DFT results

Crystal  Symmetry  Case  Method  Change in total cell magnetisation on addition of one hydrogen atom [Bohr magnetons]
titanium niobium carbide (TiNbC₂)  No. 141  H in an interstitial position  r²SCAN  0.00